FeAuI4 (I-4) by r2SCAN+U+rVV10 -> Θ_CW -175 K
Cu2VO3(PO4) (Cm) by r2SCAN+U -> Θ_CW -15 K